Calculations on an N atom (in NH2; bonded to 2 H, and to Si of the surface; one of 2 alike) of reacted N2H4 (split into 2 × NH2 (on Si)) on Si(100)-p(2×2) (clean, buckled dimers) (coverage 0.85 per nm²) with r2SCAN on r2SCAN+rVV10 geometries (remark: other products may be lower) yield an initial-state Bader charge of N (no core hole) of -1.64 e, a Bader charge of N with the core hole (hole charge included) of -1.41 e and a screening electrons gained by the adsorbate with the core hole (Bader count, which overstates charge transfer) of 0.24.